FeSi (Pm-3m) by SevenNet-l3i5 (machine-learned potential) => volume 10.7 Å³/atom